DFT results

NiCoGe4 (space group Fmmm, no. 69), neutral Va_Ni center, pure-element reservoirs, 24-atom supercell by HSE (remark: doubtful: it includes the strain energy of another functional's geometry) => formation energy 0.93 eV
Nb6C3N (space group R3, no. 146), neutral Va_C center (site 2 of 3), pure-element reservoirs, 40-atom supercell by vdW-DF-cx (remark: doubtful: it includes the strain energy of another functional's geometry) => formation energy 1.72 eV
Bi2Ba4O (space group P2_1/m, no. 11), neutral Va_Ba center (site 2 of 3), pure-element reservoirs, 28-atom supercell by MACE-MPA-0 (machine-learned potential) (remark: doubtful: the cell, or its vacuum, may be too small for this result) => formation energy 2.61 eV
Pt9NbZr2 (space group P4/mmm, no. 123), neutral Va_Pt center (site 3 of 4), pure-element reservoirs, 24-atom supercell by r²SCAN => formation energy 2.12 eV